First-principles data

crystal & case & theory & remark & Arrhenius E_des for intact molecular desorption at 250 °C [eV] & base-10 logarithm of the rate constant for desorption of the intact molecule in s⁻¹ at 150 °C & base-10 logarithm of the rate constant for desorption of the intact molecule in s⁻¹ at 250 °C & base-10 logarithm of the rate constant for desorption of the intact molecule in s⁻¹ at 350 °C & base-10 logarithm of the rate constant for desorption of the intact molecule in s⁻¹ at 450 °C \\
\hline
unpassivated (111)-oriented CoSi2 with a terminal Si-Co-Si trilayer & RuO4 adsorbed, 1.10 nm² supercell & transition-state theory on optB88-vdW//r²SCAN+rVV10 & not checked against measurements & 5.01 & -42.0 & -30.6 & -22.8 & -17.2 \\